{"formula": "SnHfO4", "sg": "Cmmm", "case": "V_O, 4i site at (0, 0.31, 0)", "xc": "r2SCAN with HSE06 band edges", "transition level above valence band (+2/+1) [eV]": 2.48, "transition level below conduction band (+2/+1) [eV]": 1.64, "transition level above valence band (+1/0) [eV]": 2.50, "transition level below conduction band (+1/0) [eV]": 1.62, "transition level above valence band (0/-1) [eV]": 4.05, "transition level below conduction band (0/-1) [eV]": 0.06}
{"formula": "2H-copper indium oxide", "sg": "P6_3/mmc", "case": "Cr_Cu", "xc": "HSE06", "transition level above valence band (+1/0) [eV]": 1.07, "transition level below conduction band (+1/0) [eV]": 0.61}
{"formula": "Sr3As4", "sg": "Fdd2", "case": "Si_As, 16b site (0.09, 0.5, 0.0)", "xc": "DD-RSH-CAM", "transition level above valence band (+1/0) [eV]": 0.35, "transition level below conduction band (+1/0) [eV]": 0.85, "transition level above valence band (0/-1) [eV]": 0.72, "transition level below conduction band (0/-1) [eV]": 0.48}
{"formula": "TiGa4O8", "sg": "C2/m", "case": "Si_Ga, 4i site at (0.46, 0, 0.29)", "xc": "HSE06", "remark": "further charges may be stable", "transition level above valence band (+1/0) [eV]": 3.62, "transition level below conduction band (+1/0) [eV]": 0.65}
{"formula": "Cu2SrO2", "sg": "I4_1/amd", "case": "V_Cu", "xc": "r2SCAN with HSE06 band edges", "remark": "further charges may be stable", "transition level above valence band (0/-1) [eV]": 0.48, "transition level below conduction band (0/-1) [eV]": 2.71}
{"formula": "ullmannite-type IrSbSe", "sg": "P2_13", "case": "V_Se", "xc": "r2SCAN with HSE06 band edges", "remark": "further charges may be stable", "transition level above valence band (+2/+1) [eV]": 0.49, "transition level below conduction band (+2/+1) [eV]": 1.42, "transition level above valence band (+1/0) [eV]": 0.58, "transition level below conduction band (+1/0) [eV]": 1.32, "transition level above valence band (0/-1) [eV]": 1.57, "transition level below conduction band (0/-1) [eV]": 0.34}
{"formula": "Sr2BaF6", "sg": "I4/mmm", "case": "S_F, 4d position, fractional coordinates 0, 0.5, 0.25", "xc": "HSE06", "remark": "further charges may be stable", "transition level above valence band (+3/+1) [eV]": 2.27, "transition level below conduction band (+3/+1) [eV]": 6.39, "transition level above valence band (+1/0) [eV]": 3.77, "transition level below conduction band (+1/0) [eV]": 4.89, "transition level above valence band (0/-1) [eV]": 4.78, "transition level below conduction band (0/-1) [eV]": 3.88}
{"formula": "α-aluminum oxide", "case": "H_i-H_i associate", "xc": "PBE0", "transition level above valence band (+2/0) [eV]": 4.50, "transition level above valence band (0/-2) [eV]": 7.52}
{"formula": "ScTeO3F", "sg": "Pnna", "case": "Te_Sc", "xc": "HSE06", "transition level above valence band (+1/-1) [eV]": 2.88, "transition level below conduction band (+1/-1) [eV]": 1.71}
{"formula": "GaCdSbSe", "sg": "R3m", "case": "Ga_Cd", "xc": "HSE06", "transition level above valence band (+1/0) [eV]": 0.97, "transition level below conduction band (+1/0) [eV]": 0.00}
{"formula": "scandium tungstate", "sg": "Pbcn", "case": "Sc_W, crystallographic site 8d, x/a = 0.14, y/b = 0.4, z/c = 0.38", "xc": "r2SCAN with HSE06 band edges", "remark": "further charges may be stable", "transition level above valence band (-1/-3) [eV]": 3.23, "transition level below conduction band (-1/-3) [eV]": 2.52}
{"formula": "AlAgSiSe4", "sg": "I-4", "case": "V_Se", "xc": "HSE06", "transition level above valence band (+2/0) [eV]": 0.57, "transition level below conduction band (+2/0) [eV]": 2.37, "transition level above valence band (0/-1) [eV]": 1.83, "transition level below conduction band (0/-1) [eV]": 1.10, "transition level above valence band (-1/-2) [eV]": 2.47, "transition level below conduction band (-1/-2) [eV]": 0.46}
{"formula": "ScNbO4", "sg": "Pnc2", "case": "Mg on Sc's site", "xc": "r2SCAN with HSE06 band edges", "transition level above valence band (+2/+1) [eV]": 0.83, "transition level below conduction band (+2/+1) [eV]": 4.09, "transition level above valence band (+1/0) [eV]": 0.92, "transition level below conduction band (+1/0) [eV]": 4.00, "transition level above valence band (0/-1) [eV]": 1.00, "transition level below conduction band (0/-1) [eV]": 3.91}
{"formula": "TaLaBa2O6", "sg": "P2_1/c", "case": "La_Ta", "xc": "r2SCAN with HSE06 band edges", "remark": "further charges may be stable", "transition level above valence band (0/-1) [eV]": 1.35, "transition level below conduction band (0/-1) [eV]": 3.74, "transition level above valence band (-1/-2) [eV]": 1.36, "transition level below conduction band (-1/-2) [eV]": 3.73}
{"formula": "Si2Se", "sg": "Cmcm", "case": "Cl_Se", "xc": "HSE06", "transition level above valence band (+1/0) [eV]": 0.20, "transition level below conduction band (+1/0) [eV]": 0.30}
{"formula": "Sr2PO3N", "sg": "Pnma", "case": "Sr_i", "xc": "HSE06", "remark": "further charges may be stable", "transition level above valence band (+2/+1) [eV]": 3.91, "transition level below conduction band (+2/+1) [eV]": 1.34, "transition level above valence band (+1/0) [eV]": 4.46, "transition level below conduction band (+1/0) [eV]": 0.79}
{"formula": "wurtzite-derived WZn3N4", "case": "Al_Zn, 4b site (0.25, 0.33, 0.5)", "xc": "r2SCAN with HSE06 band edges", "remark": "further charges may be stable", "transition level above valence band (+1/0) [eV]": 3.31, "transition level below conduction band (+1/0) [eV]": 0.54}
{"formula": "Ti2Sr5N6", "sg": "C2/c", "case": "Al_Ti", "xc": "HSE06", "transition level above valence band (0/-1) [eV]": 0.49, "transition level below conduction band (0/-1) [eV]": 2.10}
{"formula": "V2Bi4O11", "sg": "P-1", "case": "vanadium self-interstitial", "xc": "HSE06", "transition level above valence band (+5/+1) [eV]": 2.02, "transition level below conduction band (+5/+1) [eV]": 1.28}
{"formula": "cotunnite hafnia", "case": "V_O, Wyck. 4c, x/a = 0.48, y/b = 0.25, z/c = 0.84", "xc": "DD-RSH-CAM", "remark": "further charges may be stable", "transition level above valence band (+2/0) [eV]": 4.19, "transition level below conduction band (+2/0) [eV]": 1.47}
{"formula": "beta-beryllium oxide", "case": "N_O", "xc": "HSE06", "transition level above valence band (+1/0) [eV]": 1.23, "transition level below conduction band (+1/0) [eV]": 7.90, "transition level above valence band (0/-1) [eV]": 2.94, "transition level below conduction band (0/-1) [eV]": 6.20}
{"formula": "Ba5V3O12F", "sg": "P63/m", "case": "interstitial H", "xc": "HSE06", "transition level above valence band (+1/-1) [eV]": 3.89, "transition level below conduction band (+1/-1) [eV]": 1.80}
{"formula": "Zn2Sr2As3", "sg": "C2/m", "case": "Si_As, 4i site at (0.11, 0, 0.96)", "xc": "r2SCAN with HSE06 band edges", "transition level above valence band (0/-1) [eV]": 0.02, "transition level below conduction band (0/-1) [eV]": 0.64}
{"formula": "In3BiS4", "sg": "Cc", "case": "Ni_Bi", "xc": "r2SCAN+rVV10 with HSE06 band edges", "transition level above valence band (+3/+2) [eV]": 0.16, "transition level below conduction band (+3/+2) [eV]": 1.05, "transition level above valence band (+2/+1) [eV]": 0.35, "transition level below conduction band (+2/+1) [eV]": 0.85, "transition level above valence band (+1/0) [eV]": 1.19, "transition level below conduction band (+1/0) [eV]": 0.01}